{"compound": "bcc V", "system": "+1% biaxial strain in the (110) plane", "method": "EAM (force field)", "energy relative to the unstrained cell [meV/atom]": 1.717, "mean in-plane stress, positive in tension [GPa]": 1.958}
{"compound": "CoNiSi2", "space_group": "Pmn2_1", "system": "+2% biaxial strain in the (100) plane, other dimensions held", "method": "PBE", "remark": "doubtful", "energy relative to the unstrained cell [meV/atom]": 11.42}
{"compound": "ScVPSb", "space_group": "P6_3mc", "system": "+1.12% shear strain between [0001] and [11-20]", "method": "PBE", "energy relative to the unstrained cell [meV/atom]": 0.683, "shear stress [GPa]": 1.042}
{"compound": "In2AlGaO6", "space_group": "R3", "system": "+1.2% biaxial strain in the (0001) plane", "method": "PET-OMAD-S+D3(BJ) (machine-learned potential)", "energy relative to the unstrained cell [meV/atom]": 3.883, "mean in-plane stress, positive in tension [GPa]": 4.798}